Simulation summary

1. La₄PdPtN₄ in Cmmm: LAK (remark: doubtful: it includes the strain energy of another functional's geometry) mixing energy relative to La₂PtN₂ and La₂PdN₂ in the I4/mmm structure -1.549 meV/atom